Computed values

When InCdSbTe in R3m is calculated with r²SCAN+rVV10, the highest phonon frequency is 191 cm-1, the highest longitudinal phonon frequency at gamma is 191 cm-1, the mean phonon frequency is 109 cm-1, the Debye temperature of the mean phonon frequency is 209 K, the widest phonon gap is 0 cm-1 and the zero point energy is 20.3 meV/atom.
When conduction-band electrons in GeSiSe3 in C2/m is calculated with r²SCAN + SOC (remark: The undoped crystal's own electrons and holes change the coefficient by 10 μV/K or more up to 10¹⁸ per cm³ at 900 K, and the second set's often at heavier doping and lower temperature too. Those values hang on the gap, and on giving electrons and holes the same relaxation time. r2SCAN usually makes a gap too narrow. HSE06 gives these bands a gap of 1.55 eV), the Seebeck coefficient at 900 K (doping 1e+18 per cm³) is -568 μV/K, the Seebeck coefficient at 900 K (doping 1e+19 per cm³) is -384 μV/K, the Seebeck coefficient at 900 K (doping 1e+20 per cm³) is -202 μV/K and the Seebeck coefficient at 900 K (doping 1e+21 per cm³) is -100 μV/K.
We ran DFT (r2SCAN) on KSr4B3O9 in Ama2 and found that its powder d is 0.49 pm/V, its largest d with pump and harmonic polarised alike is 0.84 pm/V and its Miller ratio is 0.068 pm/V.
We ran DFT (r2SCAN) on CuGe2P3 in Imm2 and found that its mean linear thermal expansion (100 K) is 2.4 ppm/K, its mean linear thermal expansion (200 K) is 5.7 ppm/K, its mean linear thermal expansion (300 K) is 7.1 ppm/K, its mean linear thermal expansion (400 K) is 7.6 ppm/K, its mean linear thermal expansion (500 K) is 7.9 ppm/K and its mean linear thermal expansion (700 K) is 8.2 ppm/K. As measured, CuGe2P3 (E1, F-43m) has a linear thermal expansion coefficient of 8.21 10⁻⁶/K.